Computed values

formula  system  method  remark  result
Sn-substituted 4H-SiC (P63mc, dopant concentration 7.6×10²⁰ cm⁻³, 1.56% of Si positions)  ordered array of neutral impurities on hexagonal (h) sites, 4 nearest-neighbor C, pure host's r2SCAN lattice, local symmetry 3m, spin-orbit coupling neglected  TASK on r2SCAN geometries  not checked against measurements; another form is close in energy, and other methods may prefer it  number of free carriers per dopant in the host's bands 0.00
ZnO (P63mc) with S on 2.78% of the O sites (1.2×10²¹ cm⁻³)  periodic array of neutral dopants, at the undoped r2SCAN lattice, no spin-orbit coupling  LAK on r2SCAN geometries  not checked against measurements  number of free carriers per dopant in the host's bands 0.00
β-phase Ga2O3 (C2/m) at a doping level of 1.6×10²¹ cm⁻³ (La substituting for 4.17% of the Ga atoms)  uncharged dopants in a regular array, each next to 6 oxygen atoms, r2SCAN lattice as before doping, mirror-only site symmetry, SOC ignored  TASK on r2SCAN geometries  not checked against measurements  number of free carriers per dopant in the host's bands 0.00
In-doped β-Ga2O3 (C2/m, 2.5% of Ga sites substituted, 9.5×10²⁰ cm⁻³)  r2SCAN cell dimensions of the dopant-free crystal, periodic neutral dopants on 6-coordinate sites with O ligands, spin-orbit effects excluded  r2SCAN meta-GGA  not checked against measurements  number of free carriers per dopant in the host's bands 0.00
InGaZnO4 (R3m) with Tl on 11.1% of the In sites (1.4×10²¹ cm⁻³)  crystal with Ga and Zn in separate layers, periodic array of neutral dopants, at the undoped r2SCAN lattice, no spin-orbit coupling  TASK on r2SCAN geometries  not checked against measurements  number of free carriers per dopant in the host's bands 0.00
β-phase Ga2O3 (C2/m) at a doping level of 1.6×10²¹ cm⁻³ (Y substituting for 4.17% of the Ga atoms)  uncharged dopants in a regular array, each next to 6 oxygen atoms, r2SCAN lattice as before doping, mirror-only site symmetry, SOC ignored  HSE06 on r2SCAN geometries  not checked against measurements  number of free carriers per dopant in the host's bands 0.00; theoretical band gap of the undoped host 4.149 eV; theoretical gap between the doped cell's filled and empty bands (at the sampled k-points) 4.305 eV
Al-doped β-Ga2O3 (C2/m, 2.5% of Ga sites substituted, 9.5×10²⁰ cm⁻³)  uncharged dopants in a regular array, each next to 6 oxygen atoms, r2SCAN lattice as before doping, mirror-only site symmetry, SOC ignored  r2SCAN meta-GGA  not checked against measurements; another form is close in energy, and other methods may prefer it  number of free carriers per dopant in the host's bands 0.00
heavily doped InGaZnO4 (R3m) in which 1.4×10²¹ magnesium atoms per cm³ replace 11.1% of the zinc atoms  non-SOC calculation, crystal with distinct Ga and Zn layers, ordered array of charge-neutral dopants, undoped lattice constants from r2SCAN  r2SCAN meta-GGA  not checked against measurements  number of free carriers per dopant in the host's bands 0.00
F-43m InAs containing 5.6×10²⁰ cm⁻³ of Bi_As defects (3.12% of As sites)  ordered neutral dopants, r2SCAN+rVV10 lattice parameters of the pristine host, spin-orbit coupling neglected  TASK on r2SCAN geometries  not checked against measurements  number of free carriers per dopant in the host's bands 0.00
Sc-doped InAs (F-43m, 6.25% of In sites substituted, 1.1×10²¹ cm⁻³)  ordered neutral dopants, r2SCAN+rVV10 lattice parameters of the pristine host, spin-orbit coupling neglected  TASK on r2SCAN geometries  not checked against measurements  number of free carriers per dopant in the host's bands 0.00
Si (Fd-3m) with Sn on 3.12% of the Si sites (1.5×10²¹ cm⁻³)  periodic array of neutral dopants, at the undoped r2SCAN lattice, no spin-orbit coupling  LAK on r2SCAN geometries  not checked against measurements  number of free carriers per dopant in the host's bands 0.00